First-principles data

r2SCAN+rVV10 gives one platinum atom adsorbed on the bare (0001) face of β-phase Si3N4 (remark: the surface is metastable, as it has a lower form) a shortest distance to an N atom at the most stable adsorption site of 2.14 angstrom, a zad − z_top(clean) at the lowest-energy site of 0.17 angstrom, a q_Bader at the most stable adsorption site of -0.15 e and an absolute value of the Hirshfeld-projected spin moment on the adatom, most stable site of 0.00 μB.

r2SCAN+rVV10 predicts that a single Cu adatom on bare TiN(100) (remark: the program warned about an electronic state) has a shortest distance to an N atom at the most stable adsorption site of 2.00 angstrom, a zad − z_top(clean) at the lowest-energy site of 1.86 angstrom, a q_Bader at the most stable adsorption site of -0.24 e and an absolute value of the Hirshfeld-projected spin moment on the adatom, most stable site of 0.00 μB.